DFT results

crystal, case, functional, result
reactant complex of the gas-phase ligand exchange RhCl3 + Si(CH3)3(N(CH3)2) → Rh(N(CH3)2)Cl2 + SiCl(CH3)3, multiplicity: singlet, ωB97X-D3(BJ), bond length d_Rh–C of the additional bond between the two reacting species 2.54 Å; Rh–C Mayer BO (additional inter-reactant bond) 0.22; bond length d_Rh–H of the additional bond between the two reacting species 2.03 Å; Rh–H Mayer BO (additional inter-reactant bond) 0.14; overall charge on the first reactant's atoms by Hirshfeld (stockholder) partitioning -0.41 e
the gas-phase protolysis Rh(cod)Cp + PH3 → Rh(PH2)(cod) + CpH, "cod: 1,5-cyclooctadiene", ωB97X-D3(BJ), "length of the first reactant's rhodium–carbon bond undergoing reaction 2.22 Å; Rh-C Mayer BO (reacting bond, reactant 1) 1.81; Hirshfeld partial charge on the Rh atom of the first reactant 0.35 e; d(H–P) of the reacting bond in the second reactant 1.42 Å; Mayer bond order (MBO) of the reactive H–P bond in the second reactant 0.98"